Computed values

Crystal; Space group; Theory; Result; observed
MgInVCl6; C2; r2SCAN+U+rVV10; "absolute value of eQV_zz/h at the indium nucleus 39.7 MHz; highest-frequency In NQR line 6.58 MHz; V-site Vzz 6.33 ×10²¹ V/m²; EFG asymmetry (V) 0.90; absolute value of eQV_zz/h at the vanadium nucleus 7.96 MHz; highest-frequency V NQR line 1.56 MHz"; -
InGaF4; C2/c; DFT (r2SCAN); electron effective mass m* 0.69 m₀; -
hexagonal potassium hexafluorosilicate; -; r2SCAN shifted to the HSE06 gap; "refractive index in the long-wavelength limit 1.39; ion-clamped dielectric constant 1.92; real refractive index (589 nm) 1.39; long-wavelength Δn 0.004; birefringence at a wavelength of 589 nm 0.004; Vd 140"; K2SiF6 (hieratite, cubic, Fm-3m): refractive index = 1.347 (at 589 nm)
Mg2Co5GeB2; P4/mbm; DFT (r2SCAN); "ωp 2.56 eV; vF,rms 3.10 ×10⁵ m/s; interconnect figure of merit ρλ 26.1 ×10⁻¹⁶ Ω m²; smallest intraband plasma frequency 2.06 eV; maximum plasma energy ħω_p 3.33 eV; ρλ along the most favorable axis 15.6 ×10⁻¹⁶ Ω m²"; -
Ba2MgGa2As4; C2/m; r2SCAN+rVV10; bulk elastic modulus 49 GPa; -
ScRhAgAu; Pmmm; DFT (r2SCAN); "elastic stiffness constant C44 80.2 GPa; elastic stiffness constant C55 87.6 GPa; elastic stiffness constant C66 62.0 GPa"; -
C2H2CuN3; P-1; r2SCAN+rVV10; bulk elastic modulus 39 GPa; -
YNi2As2; I4/mmm; DFT (r2SCAN); "ωp 4.25 eV; vF,rms 5.70 ×10⁵ m/s; interconnect figure of merit ρλ 15.9 ×10⁻¹⁶ Ω m²; smallest intraband plasma frequency 4.06 eV; maximum plasma energy ħω_p 4.61 eV; ρλ along the most favorable axis 12.9 ×10⁻¹⁶ Ω m²"; -
Gd3NiAlS7; P63; DFT (r2SCAN); "Pugh ratio (K/G) 1.80; longitudinal wave velocity 4.69 km s⁻¹; sound velocity vT (shear mode) 2.65 km s⁻¹; average acoustic velocity 2.95 km s⁻¹; θD 319 K; lower limit of lattice thermal conductivity 0.74 W/(m·K)"; -
MnCo2; Fd-3m; DFT (r2SCAN); "ωp 6.21 eV; vF,rms 4.67 ×10⁵ m/s; interconnect figure of merit ρλ 7.50 ×10⁻¹⁶ Ω m²; spin polarization of the current 50 %"; -
Ca3Al2Ge4; C2/m; DFT (r2SCAN); "Al-site Vzz 1.51 ×10²¹ V/m²; EFG asymmetry (Al) 0.62; absolute value of eQV_zz/h at the aluminum nucleus 5.35 MHz; highest-frequency Al NQR line 1.51 MHz"; -
InI2F; Immm; r2SCAN+rVV10; "electron mass parallel to the c-axis 0.36 m₀; electron effective mass me* along the a direction 0.42 m₀; electron m* (∥ b) 0.72 m₀"; -
SrPdAl; Pnma; DFT (r2SCAN); "spectral width of the hyperbolic regime 0.00 eV; average interband contribution to Im(ε) in the 800–2500 nm range 36"; -
Au8Sn3Bi3; C2/m; DFT (r2SCAN); density of states at the Fermi level 0.39 per eV per atom; -
Cs2KF3; Immm; DFT (r2SCAN); formation energy per atom -2.86 eV atom⁻¹; -
PtZnAl; Cmcm; DFT (r2SCAN); "Re(ε) at 633 nm -3.3; absorptive part ε2 of the complex permittivity for 633 nm light 5.9"; -